First-principles data

According to PET-MAD-S 1.6 (machine-learned potential), ordered Sn0.5Ge0.5C (Cm) (+1% biaxial strain in the (001) plane, other dimensions held) has an energy relative to the unstrained cell of 3.583 meV/atom and a mean in-plane stress, positive in tension of 4.007 GPa. According to GGA-PBEsol, Fe2CoPtNi8 (Amm2) (-3.6% uniaxial strain along [001], other dimensions held) has a density of states within about 0.4 eV of the Fermi level of 1.057 states/eV per atom, a spin polarisation near the Fermi level of -47.13 %, a largest spin moment on one atom of 2.722 μB, an energy relative to the unstrained cell of 19.76 meV/atom and a uniaxial stress, positive in tension of -16.71 GPa. According to PBE0@PBE, a two-dimensional structure of BiSb5Te9 has a theoretical band gap of 1.58 eV. At the SevenNet-0 (machine-learned potential) level, ordered W0.5Mo0.5O3 (P21) (+2% biaxial strain in the (001) plane, other dimensions held) shows an energy relative to the unstrained cell of 7.444 meV/atom and a mean in-plane stress, positive in tension of 4.259 GPa. According to GGA-PBEsol, PtAg2Cu3 (Cm) has a formation energy of 0.04 eV per atom. According to LDA, InGaO3 (Cm) has a mean electron effective mass of 0.16 electron masses. At the GGA-PBEsol level, Pb2SnS2Se (Imm2) (+2% uniaxial strain along [100], other dimensions held) shows an energy relative to the unstrained cell of 2.820 meV/atom and a uniaxial stress, positive in tension of 1.888 GPa. According to rev-vdW-DF2, CdSn3S4 (P4mm) (remark: doubtful) has a density of states within about 0.2 eV of the Fermi level of 0.100 states/eV per atom. At the GGA-PBEsol level, RbBaInP2 (P-4m2) shows a formation energy of -0.29 eV per atom. According to PET-MAD-S 1.6+D3(BJ) (machine-learned potential), In3Ga3WO12 (R3) has a shear modulus (Hill average) of 51.06 GPa, a Young's modulus (Hill average) of 139.0 GPa, an elastic constant C11 of 218.2 GPa, an elastic constant C12 of 109.2 GPa, an elastic constant C13 of 140.3 GPa and an elastic constant C33 of 335.2 GPa. At the GFN1-xTB (tight binding) level, a sheet of WMoS2Se2 (+1.5% biaxial strain in its plane) shows a lowest optical phonon at the zone centre (negative if imaginary) of 95.30 cm⁻¹. According to PET-OMat-S (machine-learned potential), orthorhombic ZnGeN2 (Pna21) has a formation energy of -0.25 eV per atom. At the PET-OMat-S+D3(BJ) (machine-learned potential) level, ordered In0.75Ga0.25Se (Cm) (+3.6% uniaxial strain along [010], other dimensions held) (remark: without LO-TO splitting) shows a highest zone-center phonon frequency of 243 cm⁻¹. At the r²SCAN level, P2O2S (I4/mmm) (remark: doubtful) shows a density of states within about 0.2 eV of the Fermi level of 0.043 states/eV per atom. According to SevenNet-0 (machine-learned potential), BaSrHf2O6 (Amm2) (-1% biaxial strain in the (001) plane) has an energy relative to the unstrained cell of 2.972 meV/atom and a mean in-plane stress, positive in tension of -3.332 GPa. At the GGA-PBEsol level, face-centered cubic Ta shows a density of 16.48 g/cm³, a mean distance to the nearest neighbour of 2.954 Å, a lattice constant a of 4.178 Å and a mean distance from the Ta site to its 12 nearest neighbours of 2.954 Å. In the lab, Ta (bcc, Im-3m) shows a density of 16.67 g/cm³ (298 K).